With r2SCAN, we obtain for a Si vacancy near the interface of SiO2 on 4H-SiC(11-20) (0.7 Å into the 4H-SiC from interface 2, at a site bonded to 3 C + 1 O) (remark: one site in one model; the defect moves or rebonds away from this site; includes a wider rearrangement of the stack; its rebonding leaves an atom further out short of a bond; the same calculation in HSE06 missed its lab check) a disproportionation energy U_eff for 2 D^q → D^(q+1) + D^(q−1), q = -2 of 2.42 eV.